Relaxed structures from a DFT study of interstitial K in MgZn3Se4 (P-43m)

They can include metastable forms and reference structures, such as a clean host or a free molecule. Learned potentials proposed many of the starting structures, and made any amorphous part.

A periodic cell (KMg6Se24Zn18, atomic moments summing to 0.6 μB), relaxed in r2SCAN:
49
Lattice="-5.7376 -5.7376 5.7376 -5.7376 5.7376 5.7376 -5.7376 0 -11.4751" pbc="T T T"
Se -7.2 -1.399 -9.928
Se -7.228 1.605 -7.325
Se -10.009 4.242 -7.196
Zn -8.817 -2.82 -5.892
Mg -5.796 0.129 -5.857
Mg -11.395 0.013 -5.719
Zn -8.621 2.858 -5.719
Se -7.888 -0.809 -4.898
Se -9.942 -4.285 -4.247
Se -4.319 1.381 -4.226
Se -10.174 1.645 -4.22
K -6.447 -2.816 -3.492
Zn -11.463 -2.831 -2.972
Zn -2.825 -0.057 -2.878
Zn -8.771 0.126 -2.87
Zn -5.756 2.798 -2.86
Zn -14.27 -0.059 -2.8
Zn -11.589 2.908 -2.757
Se -9.985 -1.521 -1.511
Se -7.209 1.403 -1.481
Se -4.192 -1.509 -1.439
Se -12.956 1.456 -1.345
Se -10.07 4.193 -1.347
Zn -8.692 -3.01 -0.004
Mg -11.438 -0.114 0.01
Mg -5.724 -0.063 -0.019
Mg -17.162 -0.017 0.03
Zn -8.522 2.828 0.018
Se -7.16 -1.649 1.349
Se -9.77 1.222 1.407
Se -4.314 1.464 1.446
Se -12.947 -1.509 1.503
Se -7.156 4.222 1.487
Zn -5.778 -3.009 2.793
Zn -8.421 -0.267 2.852
Zn -2.919 0.053 2.882
Zn -5.741 2.835 2.899
Zn -14.384 -0.136 2.962
Zn -10.076 1.72 3.895
Se -4.447 -1.469 4.083
Se -9.957 -1.602 4.246
Se -7.184 -4.34 4.28
Se -7.197 1.431 4.291
Se -13.066 1.194 4.477
Zn -8.579 -2.945 5.749
Mg -11.352 -0.09 5.772
Zn -8.541 2.892 5.887
Se -7.197 -1.448 7.144
Se -9.915 1.39 7.279

A periodic cell (KMg6Se24Zn18, atomic moments summing to 0.6 μB), relaxed in r2SCAN:
49
Lattice="-5.7376 -5.7376 5.7376 -5.7376 5.7376 5.7376 -5.7376 0 -11.4751" pbc="T T T"
Se -7.238 -1.416 -9.931
Se -7.299 1.508 -7.251
Se -9.876 -1.512 -7.05
Mg -5.812 -0.04 -5.84
Zn -8.679 2.901 -5.775
Zn -8.556 -2.943 -5.646
Se -10.053 -4.314 -4.264
Se -7.191 -1.511 -4.264
Se -10.041 1.494 -4.321
Se -4.493 1.218 -4.129
Zn -11.73 -2.835 -3.062
Zn -8.637 -0.004 -2.977
Zn -11.524 2.82 -2.886
Zn -2.953 -0.098 -2.821
Zn -5.837 2.733 -2.825
Se -10.219 -1.402 -1.724
Se -7.249 -4.32 -1.528
Se -12.992 1.441 -1.484
Se -10.035 4.166 -1.484
Zn -9.753 -3.894 -1.39
Se -4.35 -1.508 -1.375
Se -7.312 1.381 -1.413
Mg -11.545 -0.017 -0.039
Mg -0.084 -0.004 -0.019
Zn -8.675 2.81 0.038
Mg -5.655 0.126 0.054
K -8.575 -2.231 0.712
Se -12.933 -1.548 1.429
Se -10.044 1.393 1.488
Se -4.201 1.622 1.471
Se -7.268 4.253 1.463
Se -6.579 -0.826 2.163
Zn -14.332 -0.157 2.825
Zn -2.96 0.017 2.89
Zn -11.486 2.844 2.878
Zn -5.767 2.911 2.867
Zn -5.646 -2.87 3.022
Zn -8.586 0.185 3.076
Se -7.266 -4.268 4.233
Se -10.077 -1.454 4.188
Se -7.245 1.701 4.434
Zn -8.637 -2.798 5.641
Mg -5.729 0.051 5.622
Mg -11.546 -0.032 5.725
Zn -8.684 2.957 5.892
Se -7.291 -1.343 7.056
Se -10.108 1.471 7.214
Zn -8.666 0.027 8.567
Se -10.042 -1.404 9.992
